optB88-vdW//rev-vdW-DF2 run on formation of HCl* and Al* from AlCl* and H* on Ru(0001) (remark: the same calculation in rev-vdW-DF2 missed its lab check; no saddle was found on the path) finished: energy barrier of the proposed pathway from the isolated adsorbed reactants = 2.17 eV
RPBE//rev-vdW-DF2 run on NH3_ads + F_ads → NH2_ads + HF_ads over IrSi(011) with Si termination (cell axes b < a < c) (remark: no saddle was found on the path) finished: energy barrier of the proposed pathway from the isolated adsorbed reactants = 1.59 eV
r²SCAN+rVV10//rev-vdW-DF2 run on the reaction acac* + HI* → Hacac* + I* on Rh(111), Hacac: acetylacetone (enol), acac: acetylacetonate (remark: the same calculation in rev-vdW-DF2 missed its lab check; no saddle, as the path falls straight to the products; the slab's lower magnetic state isn't used; the top lies below the separated reactants or products) finished: energy barrier of the proposed pathway from the isolated adsorbed reactants = -0.17 eV
RPBE//rev-vdW-DF2 run on NH3_ads + O_ads → NH2_ads + OH_ads over PtSi(011) with Si termination (cell axes b < a < c) (remark: the surface itself rearranges; no saddle, as the path falls straight to the products; the top lies below the separated reactants or products) finished: energy barrier of the proposed pathway from the isolated adsorbed reactants = -0.42 eV
r²SCAN+rVV10//rev-vdW-DF2 run on the reaction acac* + HCOOH* → Hacac* + HCOO* on Cu(111), Hacac: acetylacetone (enol), acac: acetylacetonate (remark: the same calculation in rev-vdW-DF2 missed its lab check; no saddle, as the path falls straight to the products; the top lies below the separated reactants or products) finished: energy barrier of the proposed pathway from the isolated adsorbed reactants = -0.09 eV
rev-vdW-DF2 run on CoCl2* + SiH3* → CoCl* + SiH3Cl* on Co(0001) (remark: this method missed its lab check; no saddle was found on the path; a reactant or product has no intact minimum) finished: energy barrier of the proposed pathway from the isolated adsorbed reactants = 2.44 eV
rev-vdW-DF2 run on the reaction AlF* + H* → Al* + HF* on Al/Ni-terminated NiAl(110) (remark: this method missed its lab check; no saddle was found on the path; the top lies below the separated reactants or products) finished: energy barrier of the proposed pathway from the isolated adsorbed reactants = 2.31 eV
optB88-vdW//rev-vdW-DF2 run on reaction AlH3* + RhCl3* → AlH3Cl* + RhCl2* on the Al/Rh-terminated RhAl(110) surface (remark: the same calculation in rev-vdW-DF2 missed its lab check; no saddle, as the path falls straight to the products; the top lies below the separated reactants or products) finished: energy barrier of the proposed pathway from the isolated adsorbed reactants = -0.06 eV
rev-vdW-DF2 run on the reaction HCl* + O* → OH* + Cl* on Al-terminated θ-CuAl2(001) (remark: this method missed its lab check; no saddle, as the path falls straight to the products; the top lies below the separated reactants or products) finished: energy barrier of the proposed pathway from the isolated adsorbed reactants = -0.10 eV
optB88-vdW//rev-vdW-DF2 run on elementary step ScI2* + H* → ScI* + HI* on Al/Sc-terminated Al3Sc(111) (remark: the same calculation in rev-vdW-DF2 missed its lab check; no saddle, and the path may rise further; the top lies below the separated reactants or products) finished: energy barrier of the proposed pathway from the isolated adsorbed reactants = 2.54 eV
RPBE//rev-vdW-DF2 run on the reaction NH3* + I* → NH2* + HI* on Ir(111) (remark: no saddle, and the path may rise further) finished: energy barrier of the proposed pathway from the isolated adsorbed reactants = 2.66 eV
rev-vdW-DF2 run on surface step RuCl2(CO)3* + AlCl2* → RuCl(CO)3* + AlCl3* on the aluminum-terminated (100) face of RuAl (remark: this method missed its lab check; no saddle, as the path falls straight to the products) finished: energy barrier of the proposed pathway from the isolated adsorbed reactants = 0.06 eV
RPBE//rev-vdW-DF2 run on the reaction HBr* + O* → OH* + Br* on W(110) (remark: no saddle, as the path falls straight to the products; the top lies below the separated reactants or products) finished: energy barrier of the proposed pathway from the isolated adsorbed reactants = -0.01 eV
optB88-vdW//rev-vdW-DF2 run on CH3OH* + Cl* → CH3O* + HCl* on Mo(111) (remark: the same calculation in rev-vdW-DF2 missed its lab check; freeing the products takes more than this barrier; a lower minimum lies just before the saddle; no saddle was found on the path; a reactant or product has no intact minimum) finished: energy barrier of the proposed pathway from the isolated adsorbed reactants = 1.29 eV
rev-vdW-DF2 run on surface step Ta(CH3)3Cl2* + AlI3* → Ta(CH3)3Cl* + AlClI3* on the aluminum-terminated (110) face of Al3Ta (remark: this method missed its lab check; an adsorbed state has a lower form, perhaps behind a barrier; no saddle was found on the path; further bonds break past the saddle) finished: energy barrier of the proposed pathway from the isolated adsorbed reactants = 0.69 eV
RPBE//rev-vdW-DF2 run on surface step AlH3Br* + TiBr3* → TiHBr3* + AlH2Br* on the aluminum-terminated (110) face of Al3Ti (remark: the program warned about an electronic state; no saddle was found on the path) finished: energy barrier of the proposed pathway from the isolated adsorbed reactants = 0.28 eV
optB88-vdW//rev-vdW-DF2 run on reaction SiH4* + Cl* → SiH3* + HCl* on Sc/Si-terminated ScSi(010) (axes c < a < b) (remark: the same calculation in rev-vdW-DF2 missed its lab check; the program warned about an electronic state; freeing the products takes more than this barrier; probably too high; no saddle, and the path may rise further; a reactant or product has no intact minimum) finished: energy barrier of the proposed pathway from the isolated adsorbed reactants = 2.60 eV
r²SCAN+rVV10//rev-vdW-DF2 run on TiI2* + H* → TiI* + HI* on the Si-terminated TiSi(210) surface (b < c < a) (remark: the same calculation in rev-vdW-DF2 missed its lab check; no saddle, and the path may rise further) finished: energy barrier of the proposed pathway from the isolated adsorbed reactants = 2.21 eV
optB88-vdW//rev-vdW-DF2 run on MoNCl2_ads + H_ads → MoNCl_ads + HCl_ads on Mo2N(001) (β phase, Mo/N-terminated) (remark: the same calculation in rev-vdW-DF2 missed its lab check; probably too high; no saddle, and the path may rise further) finished: energy barrier of the proposed pathway from the isolated adsorbed reactants = 2.41 eV